Task: estimate the DFT (LDA) result for fluorite-type plumbous fluoride.
Answer: total (electronic + ionic) dielectric constant 24.3
In the lab, it shows a static permittivity of 29.3 (cubic, temperature doubtful, printed as about 20 K).

Q: What does B3LYP give for Li2SO4·H2O (P2_1, #4)?
A: The total (electronic + ionic) dielectric constant is 4.9.
In the lab, Li2SO4·H2O (P21) shows a static permittivity of 5.6 (298 K, component 11).

Task: estimate the RPBE result for scheelite-type potassium metaperiodate.
Answer: total (electronic + ionic) dielectric constant 7.5
Experiment gives it a static permittivity of 5.09 (scheelite structure, polycrystal, 298 K).

Q: What does RPBE give for diamond cubic elemental silicon (Fd-3m, #227)?
A: The total (electronic + ionic) dielectric constant is 12.8.
In experiments on it, the static permittivity is 11.8 (pure).